Simulation summary

At the SOGGA level, TaRhAl2 (P4/mmm) (remark: doubtful: it includes the strain energy of another functional's geometry) shows a heat of formation of -0.6 eV/atom.
At the r2SCAN level, ordered Al0.5In0.25Ga0.25P0.75Sb0.25 (Amm2) shows an average volume per atom of 24 Å^3/atom.